## TmPt₂ (Fd3̄m)
DFT-PBE results
ρ_calc: 16.63 g/cm³
energy relative to competing phases: 52 meV per atom
DOS at the Fermi level: 0.63 per eV per atom

## Ta₂Ni₃Ir₂Pt (Pm)
DFT (r2SCAN) results
atomic volume: 13.7 Å^3/atom

## inverse spinel copper ferrite (Imma)
r²SCANh results
r2SCANh band gap: 1.85 eV
E_g,dir − E_g (r2SCANh): 0.01 eV

## MgZrS₂ (P6₃/mmc), spin-restricted
DFT (r2SCAN) results
ρ_calc: 4.25 g/cm³
E_coh: 4.99 eV per atom

## Cs₂CoMnO₄ (I4̄)
DFT (r2SCAN) results
formation enthalpy: -1.67 eV per atom

## CdCr₂SeS₃ (Imm2)
DFT (r2SCAN) results
maximum local moment m_max: 2.83 μB
μ_0M: 0.50 T
lowest energy among non-FM spin configurations, referenced to FM: 8 meV per magnetic atom

## BeZrN₂ (I4̄2d)
DFT (r2SCAN) results
ρ_calc: 5.28 g/cm³
energy relative to competing phases: 361 meV per atom
E_coh: 5.97 eV per atom

## SrCdBi2 (I4/mmm)
DFT (r2SCAN) results
atomic volume: 31.8 Å^3/atom

## Be₄Cr₃O₁₃ (P4̄3m)
r²SCAN+U results
atomic volume: 19.9 Å^3/atom

## trimanganese silicide (Pm3̄n)
DFT-PBE results
ρ_calc: 7.21 g/cm³
energy relative to competing phases: 70 meV per atom
E_coh: 4.30 eV per atom
DOS at the Fermi level: 1.26 per eV per atom
observed: Mn3Si (cubic, Fm-3m): density 6.6 g/cm³

## LuIrB₄ (Cmmm)
DFT (r2SCAN) results
formation enthalpy: -0.65 eV per atom

## KOH·H₂O (P2₁)
HSE06+D3 results
atomic volume: 10.2 Å^3/atom

## LuMgBC₂ (R3m)
DFT (r2SCAN) results
bulk modulus B: 98 GPa

## MnFeBO₄ (Pnma)
DFT (r2SCAN) results
formation enthalpy: -2.08 eV per atom

## NbVB (Fmmm)
DFT-PBE results
formation enthalpy: -0.42 eV per atom

## MnP-type iron(II) sulfide
DFT (r2SCAN) results
current spin polarization along the optimal direction: 70 %
maximal altermagnetic spin-splitting energy: 0.58 eV
mean altermagnetic band splitting: 0.073 eV
energy of the lowest non-altermagnetic order relative to the lowest altermagnetic order: 159.2 meV per magnetic atom